Calculated properties

According to HSE06 with spin–orbit coupling, conduction electrons in BYF (BaY2F8) [C2/m] has a Seebeck coefficient at 900 K and a carrier concentration of 1e+18 cm⁻³ of -700 μV K⁻¹, a Seebeck coefficient at 900 K and a carrier concentration of 1e+19 cm⁻³ of -502 μV K⁻¹, a Seebeck coefficient at 900 K and a carrier concentration of 1e+20 cm⁻³ of -310 μV K⁻¹ and a Seebeck coefficient at 900 K and a carrier concentration of 1e+21 cm⁻³ of -152 μV K⁻¹.

According to HSE06 with spin–orbit coupling, Pt5PbSi [P4/mmm] has an intrinsic σ/τ along the a axis at 300 K of 110 ×10¹⁸ per Ω m s, an intrinsic σ/τ along the a axis at 600 K of 110 ×10¹⁸ per Ω m s, an intrinsic σ/τ along the a axis at 900 K of 120 ×10¹⁸ per Ω m s, an intrinsic c-axis conductivity normalised by the relaxation time τ at 300 K of 200 ×10¹⁸ per Ω m s, an intrinsic c-axis conductivity normalised by the relaxation time τ at 600 K of 200 ×10¹⁸ per Ω m s and an intrinsic c-axis conductivity normalised by the relaxation time τ at 900 K of 210 ×10¹⁸ per Ω m s.